## layered hexagonal (held flat) AlN with Ti on 8.33% of the cation sites and C on 8.33% of the anion sites, stress-free, one quasi-random Al44Ti4C4N44 cell
r²SCAN+rVV10 results
ECN of C: 4.9
mean bond length around C: 1.983 Å